| Formula | System | Functional | Remark | Shortest H(adsorbate)-P(surface) bond length [Å] | Largest-magnitude change in Br-H bond length on adsorption (signed) [Å] |
|---|---|---|---|---|---|
| HBr adsorbed on InP(100)-(2×2), ending in P dimers with one H each | coverage 0.72 per nm², intact | r²SCAN+rVV10 | at best metastable, as a reacted form is lower in r2SCAN+rVV10 | 1.96 | 0.118 |